{"formula": "Zn2Cd2TeSe3", "sg": "No. 5", "case": "p-type transport", "xc": "HSE06 + spin-orbit coupling", "600 K Seebeck coefficient when doped to 1e+18 carriers per cubic centimeter [μV/K]": 582, "600 K Seebeck coefficient when doped to 1e+19 carriers per cubic centimeter [μV/K]": 386, "600 K Seebeck coefficient when doped to 1e+20 carriers per cubic centimeter [μV/K]": 204, "600 K Seebeck coefficient when doped to 1e+21 carriers per cubic centimeter [μV/K]": 78}